{"formula": "InCr2BS6", "sg": "P21/m, monoclinic", "xc": "r²SCAN+rVV10", "density ρ [g/cm^3]": 3.69, "energy relative to competing phases [meV/atom]": 73, "cohesive energy per atom [eV/atom]": 4.26}
{"formula": "Ti3Nb2Mn5", "sg": "R-3m, rhombohedral", "xc": "r²SCAN", "cell volume per atom [A^3/atom]": 14}
{"formula": "Nb3SbS6", "sg": "Cm, monoclinic", "xc": "r²SCAN+rVV10", "E_f [eV/atom]": -1.1}
{"formula": "CaLa2Fe3Ru3Si6(001) slab", "sg": "I-4m2, tetragonal", "xc": "r²SCAN", "surface energy γ [J/m^2]": 1.3}
{"formula": "BaSrAg2Bi2", "sg": "Pnnm", "case": "(120) surface", "xc": "r²SCAN+rVV10", "IP [eV]": 2.9}
{"formula": "Fe2Re4O16(O2)·12H2O", "sg": "P-1, triclinic", "xc": "r²SCAN+rVV10", "cell volume per atom [A^3/atom]": 11}
{"formula": "Zr5NbC5", "sg": "C2/m, monoclinic", "xc": "PBEsol+DMFT at 600 K with a fixed double counting", "DMFT magnetic-ion character of the band-edge states (lesser of the two edge values, 0 if there is no gap or a broad band defines it) [%]": 0.00}
{"formula": "AlVBO4(013) slab", "sg": "Imma, orthorhombic", "xc": "r²SCAN", "remark": "may be polar", "surface energy γ [J/m^2]": 0.9}
{"formula": "Ti3Ga2", "sg": "I4/mmm", "xc": "r²SCAN", "compression modulus [GPa]": 121}
{"formula": "MgAu2S2", "sg": "I-42d, tetragonal", "xc": "r²SCAN+rVV10", "density ρ [g/cm^3]": 7.10, "energy relative to competing phases [meV/atom]": 121, "cohesive energy per atom [eV/atom]": 3.71}
{"formula": "ScAlZrO5", "sg": "P-1, triclinic", "case": "nonmagnetic calculation", "xc": "r²SCAN+U", "E_f [eV/atom]": -3.7}
{"formula": "SrAu2S2", "sg": "I41/amd, tetragonal", "xc": "HSE", "computed Eg [eV]": 2.6}
{"formula": "ScFe", "sg": "Pm-3m, cubic", "xc": "r²SCAN", "cell volume per atom [A^3/atom]": 17}
{"formula": "CoGa2VTe6", "sg": "R-3m, rhombohedral", "xc": "r²SCAN+rVV10", "density ρ [g/cm^3]": 6.21, "cohesive energy per atom [eV/atom]": 3.43, "density of states at the Fermi level [per eV per atom]": 0.385}
{"formula": "RhZn3As3", "sg": "P21, monoclinic", "xc": "r²SCAN+rVV10", "magnetic moment [μB/atom]": 0.0}
{"formula": "Dy2PdGeO6", "sg": "P-1", "xc": "r²SCAN", "E_f [eV/atom]": -2.6}
{"formula": "GeMo2N4", "sg": "Aem2", "xc": "r²SCAN", "magnetic moment [μB/atom]": 0.0}
{"formula": "LaBiO4", "sg": "P21/c, monoclinic", "xc": "r²SCAN", "computed Eg [eV]": 1.5}
{"formula": "PdGaF7", "sg": "P-1, triclinic", "xc": "r²SCAN+rVV10", "computed Eg [eV]": 1.4}
{"formula": "Cs4TeS5", "sg": "P21/m, monoclinic", "case": "start: HSE06", "xc": "G0W0 from HSE06", "minimum direct energy gap Eg from HSE06-based G₀W₀ [eV]": 3.69, "minimum direct gap minus fundamental gap (G0W0 on HSE06) [eV]": 0.00}
{"formula": "VCrMn4Co6B6(20-1) slab", "sg": "Pm, monoclinic", "xc": "r²SCAN", "surface energy γ [J/m^2]": 2.9}
{"formula": "WTc2O6", "sg": "P42/mnm, tetragonal", "xc": "r²SCAN+U", "E_f [eV/atom]": -1.8}
{"formula": "Mg2Cr2S5", "sg": "C2/m, monoclinic", "xc": "r²SCAN+rVV10", "cell volume per atom [A^3/atom]": 18}
{"formula": "Li2CaTi3Sb2Te3", "sg": "R3m", "case": "double counting: fixed, bands: r2scan, kelvin: 600", "xc": "r²SCAN+DMFT at 600 K with a fixed double counting, paramagnetic", "DMFT bandgap Eg in the PM phase [eV]": 0.0, "largest long-lived local moment along one axis in paramagnetic DMFT [μ_B]": 0.98, "highest DMFT-calculated instantaneous local moment along the quantization axis [μ_B]": 1.78}